| Compound | Case | Functional | Mean qB(Be) [e] | Mean qB(Mg) [e] | Mean qB(O) [e] |
|---|---|---|---|---|---|
| sphalerite-type BeO with Mg occupying 50% of the cation sublattice | zero external stress, random alloy modelled by one Be24Mg24O48 SQS | r2SCAN+rVV10 | 1.76 | 1.72 | -1.74 |